Computed values

According to rev-vdW-DF2, PF2O adsorbed on the Ru (0001) facet has a shortest interfacial O–Ru bond, adsorbate O to surface Ru of 2.28 Å, a shortest interfacial P–Ru bond, adsorbate P to surface Ru of 2.25 Å, a d_O–P of the adsorbed species of 1.58 Å and a d_P–F of the adsorbed species of 1.59 Å.